DFT results

perovskite cell of 4 SrTiO₃ units with 1 of its strontium atoms replaced by barium, (001) film clamped to the lattice of SrRuO3, space group Pm, pseudocubic axes a ≤ b, single domain at 0 K and fixed strain | LDA (remark: the same calculation in r2SCAN+rVV10 missed its lab check; for one orientation of the dopants; the cell is polar, so this may be a frozen ferroelectric's response; its symmetry isn't settled; omits the quantum motion that keeps real SrTiO3 non-polar) | lower bound on the mean static permittivity: 380 | static relative permittivity along the film normal: 158 | lower bound on the static permittivity along a: 490 | lower bound on the static permittivity along b: 490 | static relative permittivity along the c axis: 158
bare tetragonal W2N(001), of the β-Mo2N type, surface W atom (bonded to 2 N; 0.4 Å below the surface's top heavy atom; one of 8 alike) | r2SCAN ΔSCF on r2SCAN+rVV10 geometries (remark: its lab check passed, but had no case like this; the surface is metastable, as it has a lower form; its calibration, in a metal, may not carry over) | W 4f7/2 core-electron binding energy (CEBE) from EF on a scale anchored to one measured line: 31.75 eV
CoCl₂(101̄4) surface, reaction Co(hfac)* + Cl* → Co vacancy + CoCl(hfac)(g) at a top Co atom (originally bonded to 5 Cl), 1.49 nm² surface cell | rev-vdW-DF2//r2SCAN+rVV10 (remark: not checked against measurements) | desorption energy of the volatile etch product: 1.32 eV
α-Al2O3 (R-3c), interstitial Ru | DD-RSH-CAM (remark: this charge state isn't settled) | closest ruthenium–oxygen distance, charge state -2: 2.01 Å | closest ruthenium–oxygen distance, charge state -4: 2.15 Å
pristine CoSi₂(111) terminated by a complete Si–Co–Si triple layer, O atom (bonded to C, and to Si of the surface; one of 2 alike) of intact adsorbed CO2, coverage = 0.91/nm2 | r2SCAN+rVV10 | bond distance R(O–C): 1.31 Å | adsorbate–substrate bond distance d(O–Si): 1.80 Å | z coordinate relative to the highest non-hydrogen atom of the slab without adsorbate: 1.6 Å
hexagonal GaN (P6₃mc), a-type threading dislocation, Burgers vector 1/3⟨11-20⟩, line along [0001], glide plane (1-100), core structure: 8 ring, dipole array with cores 18 Å apart | dielectric-dependent r2SCAN hybrid on r2SCAN geometries (remark: the same calculation in HSE06 missed its lab check) | E_HOMO − E_VBM(bulk), with bulk Eg = 3.7 eV: 0.48 eV | LUMO energy above the bulk valence-band edge, with a bulk bandgap of 3.7 eV: 3.32 eV
phosphorus-substituted AlN in the wurtzite structure at an anion-site concentration of 8.33%, single-domain configuration, supercell of Al₄₈P₄N₄₄, σij = 0 for all components | r2SCAN (remark: not checked against measurements) | e33: 1.50 C/m² | e31: -0.49 C/m² | e15: -0.26 C/m² | piezoelectric modulus e31,f of a laterally clamped film: -0.88 C/m²
m-HfO₂, V_{O}-F_{O} associate, on O bonded to 4 Hf at 2.20 Å on average and O bonded to 3 Hf at 2.08 Å on average, magnetization 1 μB per cell at charge +2 and 0 μB per cell at charge +1, not the lowest-energy form at charge +2 | r2SCAN (remark: the pair isn't bound at some charges; such values missed their lab check) | relaxation energy in charge state +2, from the equilibrium geometry of charge state +1: 0.94 eV | Huang-Rhys parameter for charge state +2, from the relaxed geometry of charge state +1: 29 | effective mode energy in charge state +2, one-dimensional +2/+1 configuration coordinate: 26 meV | relaxation energy in charge state +1, from the equilibrium geometry of charge state +2: 0.94 eV | Huang-Rhys parameter for charge state +1, from the relaxed geometry of charge state +2: 28 | effective mode energy in charge state +1, one-dimensional +2/+1 configuration coordinate: 27 meV
a-Ta₂O₅ with an OH site density of 4.7 sites/nm², reaction O-H* + Hf(NMe2)4 → O-Hf(NMe2)3* + HNMe2 (Hf(NMe2)4 = tetrakis(dimethylamido)hafnium) at a full inhibitor layer of butanethiol (bound by BuSH + OH* → C4H9S* + H2O; 3.1 per nm²), 1.27 nm² supercell | ωB97M-V//r2SCAN+rVV10 (remark: not checked against measurements; one patch of a glass that a learned potential made; the slab has a lower form) | reaction energy to the adsorbed products, relative to the separated reactants: -2.15 eV | E(separated products) − E(separated reactants): -1.60 eV
amorphous In₂O₃ (a-In₂O₃), In atom (bonded to 5 O at 2.04 to 2.35 Å), defect-free, melt-quenched sample 1 | r2SCAN (remark: such values missed their lab check, which had only other elements; a learned potential made the glass) | ¹¹⁵In C_Q: 308 MHz | asymmetry parameter η of the electric field gradient tensor: 0.70
one hydrogen atom at an oxygen vacancy site in amorphous InGaZnO₄ with a low density of 5.53 g/cm³, site-averaged, EF at the CBM, relative to ½O₂ and ½H₂ | r2SCAN (remark: a learned potential made the glass; not checked against measurements; some of its traps are shallow in r2SCAN, and may ionise in a larger cell) | energy of formation for charge state -1: 4.38 eV
B4 ZnO with 2.08 uncompensated O vacancies per 100 O sites, single-domain configuration, supercell of Zn₄₈O₄₇, σij = 0 for all components | r2SCAN+rVV10 | clamped-ion piezoelectric constant e33: -0.69 C/m² | e33^int: 1.96 C/m² | elastic stiffness coefficient C33, clamped-ion contribution: 312 GPa
surface reaction SiHN(CH₃)₂_ads → N(CH₃)₂_ads + SiH_ads on C54 TiSi₂(111), Si termination | optB88-vdW//rev-vdW-DF2 (remark: not checked against measurements) | reaction energy E_rxn, non-interacting separate adsorbates: 0.11 eV
As on In's site near the interface of Al2O3 on In-terminated InAs(001), 6.8 Å into the InAs from interface 1, the upper cation-terminated (001) face of InAs against Al2O3, at a site bonded to 4 As, Fermi level at the VBM of InAs, against grey As and tetragonal In | HISS (remark: one site in one model; a hybrid's energy for a metal is a doubtful reference; not checked against measurements) | formation energy for a defect charge of +2: 1.13 eV | formation energy for a defect charge of +1: 1.68 eV | formation energy for a defect charge of 0: 2.37 eV
diamond-cubic Ge, Y_{Ge} defect, 1×10²⁰ cm⁻³ defects in the -1 charge state, Y displaced from the lattice site on relaxation, without phonon–carrier scattering | PBEsol (partly with r2SCAN force constants) + T-matrix and Boltzmann transport (remark: the same calculation in r2SCAN missed its lab check on dopants that give free carriers; from a small supercell, whose images affect the defect strongly; the host's gap nearly or wholly closes in this functional; rough, as an atom is too loosely held to be harmonic; rough, as it relaxed to another structure than r2SCAN's; that move may be an artifact of one k-point; rough, as its distortion may be an artifact of one k-point) | suppression of the phonon thermal conductivity at 300 K: 68 % | extra thermal resistivity at T = 300 K: 43 m K/kW
monoclinic As₂Se₃ (P2₁/c), Nᵢ defect, μi = μi(pure element) for every species | HSE06 (remark: a lower state may be missing; not checked against measurements) | defect formation energy with EF halfway between the VBM and CBM: 2.14 eV | ground-state defect charge for EF − EV = Eg/2: -1 e | E_form at the VBM (q = -1): 3.17 eV